r²SCAN gives a (011)-oriented beta-AgAlO2 surface an E_surf of 1.26 J/m2.
PBEsol predicts that a (01-12)-oriented ilmenite-type MgO3Ti surface has an E_surf of 1.23 J/m2.
r²SCAN predicts that a (010)-oriented AuIr7N16 surface (P1) has an E_surf of 0.78 J/m2.
r²SCAN gives a (110)-oriented Gd3Ni6Si2 surface (Im-3m) an E_surf of 1.54 J/m2.
r²SCAN gives a (102)-oriented Ni3RuSi2 surface (Pmc2_1) (spin-restricted) an E_surf of 2.07 J/m2.
r2SCAN+rVV10 predicts that the (210) surface of MoRuP (Pnma) has an E_surf of 2.41 J/m2.
r²SCAN predicts that the (310) surface of Co3InN (Pm-3m) has an E_surf of 1.52 J/m2.
PBEsol gives the (210) surface of C15 YIr2 (Fd-3m) an E_surf of 2.36 J/m2.
r2SCAN+rVV10 predicts that the (100) surface of SrAg2GeSe4 (I222) has an E_surf of 0.43 J/m2.
r²SCAN gives the (102) surface of Fe2ReAl (P4/mmm) an E_surf of 2.63 J/m2.
r²SCAN gives the (100) surface of Ba8AgTa7O16N8 (P4mm) an E_surf of 0.93 J/m2.
r²SCAN gives a (103)-oriented AlMgPt2 surface (P4/mmm) an E_surf of 1.42 J/m2.
r²SCAN predicts that a (113)-oriented CaMg6Y surface (P4/mmm) has an E_surf of 0.86 J/m2.
r²SCAN gives a (103)-oriented Al5BaPt2 surface (Immm) an E_surf of 1.13 J/m2.
r²SCAN predicts that a (11-1)-oriented Al8CoFe2 surface (C2/m) has an E_surf of 1.57 J/m2.
r2SCAN+rVV10 gives the (100) surface of Ni2C6P2O9 (P-43m) (no spin) an E_surf of 0.07 J/m2.
r²SCAN predicts that a (001)-oriented O32PdSn7W8 surface (C2) has an E_surf of 0.34 J/m2.
r²SCAN gives a (301)-oriented Al2La2Sn surface (P4/mbm) an E_surf of 0.92 J/m2.
r²SCAN gives the (101) surface of Pr5Si4 (P41212) an E_surf of 1.04 J/m2.
PBEsol predicts that the (101) surface of RhAs (Pnma) has an E_surf of 1.04 J/m2.
r²SCAN gives the (001) surface of Y7InV8O32 (I-4) an E_surf of 0.80 J/m2.
r²SCAN gives a (11-20)-oriented Al3CoO6 surface (R3) (spin-restricted) (remark: may be polar) an E_surf of 2.35 J/m2.
r²SCAN gives the (01-18) surface of Ti5In2C3 (R-3m) an E_surf of 2.06 J/m2.
r²SCAN predicts that a (11-20)-oriented Fe3MnNb2 surface (P6_3/mmc) has an E_surf of 2.62 J/m2.
r2SCAN+D4 gives a (001)-oriented I2Li4O surface (I4/mmm) an E_surf of 0.10 J/m2.
r²SCAN gives a (211)-oriented L12 NdPt3 surface an E_surf of 1.51 J/m2.
r²SCAN gives a (11-20)-oriented In2Ni2Sc surface (P-3m1) (spin-restricted) an E_surf of 1.29 J/m2.
r2SCAN+rVV10 predicts that a (010)-oriented Ge3SbTe5Tl surface (Cm) (remark: perhaps lowered by a distortion) has an E_surf of 0.42 J/m2.
r2SCAN+rVV10 predicts that a (20-1)-oriented Ag5Ba2LaS6 surface (C2/m) has an E_surf of 0.68 J/m2.
r²SCAN predicts that a (33-1)-oriented Mg3SeTe2 surface (Cc) has an E_surf of 0.42 J/m2.
r2SCAN+rVV10 predicts that a (11-20)-oriented BeNa6O4 surface (P6_3mc) has an E_surf of 0.82 J/m2.
r²SCAN predicts that a (11-26)-oriented Ni2O3 surface (R-3c) has an E_surf of 1.62 J/m2.